DFT results

the gas-phase oxidative addition Ir(hfac)(CO) + NH3 → IrH(hfac)(NH2)(CO) (hfac: hexafluoroacetylacetonate) was studied in ωB97X-D3(BJ) (remark: a species has a lower, rearranged form), where its nitrogen–hydrogen distance across the broken bond in the product equals 2.98 Å, its MBO of the broken N–H bond in the product equals 0.06, its Ir-N distance in the product (new bond) equals 1.92 Å, its Mayer bond index for the Ir-N bond formed in the product equals 1.13, its Ir-H distance in the product (new bond) equals 1.55 Å and its Mayer bond index for the Ir-H bond formed in the product equals 0.94.